First-principles data

| Compound | System | Method | Remark | Intrinsic coercive field for forward switching, from the steepest slope of the energy path [MV/cm] | Backward intrinsic coercive field (maximum-slope estimate from the switching path) [MV/cm] |
|---|---|---|---|---|---|
| polar Pca2₁ orthorhombic HfO2 | biaxial strain 0% in the (011) film plane, domain-wall-free switching along the path that swaps polar and spacer layers | GGA-PBEsol | the same calculation in r2SCAN+rVV10 missed its lab check; real films switch at far lower fields | 18.6 | 18.5 |
| wurtzite-type ZnO with calcium substituted on 50% of the cation sites | stress-free, single Zn24Ca24O48 special quasirandom structure, collective polarization reversal through the hexagonal-BN-like intermediate | r²SCAN+rVV10 | this method missed its lab check; real films switch at far lower fields | 5.3 | 4.4 |
| Ge-doped polar orthorhombic (Pca2_1) ZrO2 with Ge on 6.25% of cation sites, the dopants filling adjacent cation planes normal to the polar phase's c axis in turn | Zr30Ge2O64 cell at zero stress, coherent polarization reversal via the tetragonal structure | DFT-LDA | the same calculation in r2SCAN+rVV10 missed its lab check; real films switch at far lower fields | 11.1 | 11.1 |
| polar orthorhombic (Pca21) HfO2 with Zr on 50% of the cation sites, with the dopants filling adjacent cation planes in turn, normal to the polar phase's a axis | stress-free, Hf16Zr16O64 cell, uniform polarization reversal through the tetragonal structure | GGA-PBEsol | the same calculation in r2SCAN+rVV10 missed its lab check; real films switch at far lower fields | 14.1 | 14.2 |
| wurtzite AlN with Mg on 16.7% of the cation sites and Ta on 8.33% of the cation sites | (0001) film at 0% biaxial strain, one quasi-random Al36Mg8Ta4N48 cell, uniform polarization reversal through the layered hexagonal structure | r²SCAN | the same calculation in r2SCAN+rVV10 missed its lab check; real films switch at far lower fields | 30.8 | 29.2 |
| polar orthorhombic (Pca21) Hf0.5Zr0.5O2 with Sr on 3.12% of the cation sites and compensating vacancies on 1.56% of the O sites | stress-free, one quasi-random Zr16Hf15SrO63 cell, uniform polarization reversal through the tetragonal structure | r²SCAN+rVV10 | this method missed its lab check; real films switch at far lower fields | 10.8 | 7.9 |
| wurtzite AlN co-doped with Zn (16.7% of cation sites) and Si (16.7% of cation sites) | stress-free, single Al32Zn8Si8N48 special quasirandom structure, collective polarization reversal through the hexagonal-BN-like intermediate | GGA-PBEsol | the same calculation in r2SCAN+rVV10 missed its lab check; real films switch at far lower fields | 35.6 | 35.6 |
| Y,Nb-codoped polar orthorhombic ZrO2 (Pca2₁) with 3.12% Y and 3.12% Nb on the cation sites | all stresses relaxed to zero, one SQS model Zr30YNbO64, homogeneous (not domain-wall) switching with polar and spacer layers swapped | r²SCAN+rVV10 | this method missed its lab check; another path to the same state is lower; real films switch at far lower fields | 15.5 | 15.6 |